Calculated properties

With revTPSS, we obtain for Rb2Ag2HfO4 in C222 (remark: doubtful: it includes the strain energy of another functional's geometry) a formation energy from the elements of -1.4 eV atom⁻¹.

Calculations on ZrIrGa5 in P4/mmm with DFT (PBEsol) yield a formation energy from the elements of -0.5 eV atom⁻¹.

With PET-OMat-S (machine-learned potential), we obtain for Al1 Mn5 in Cmmm, no. 65 a formation energy from the elements of -0.1 eV atom⁻¹.

Calculations on Ca2MgAg4Ga3 in P-4m2 with DFT (PBEsol) yield a formation energy from the elements of -0.3 eV atom⁻¹.

Calculations on O6 Sc3 Y1 in R-3, no. 148 with HSE06 hybrid DFT yield a formation energy from the elements of -3.7 eV atom⁻¹.

With SCAN, we obtain for As1 La1 Pd6 in P4/mmm, no. 123 (remark: doubtful: it includes the strain energy of another functional's geometry) a formation energy from the elements of -0.5 eV atom⁻¹.

With LAK, we obtain for Cl6 Fr2 Te1 in Fm-3m, no. 225 a formation energy from the elements of -1.6 eV atom⁻¹.

With DFT (PBEsol), we obtain for Cu2 Rh3 in R-3m, no. 166 a formation energy from the elements of 0.0 eV atom⁻¹.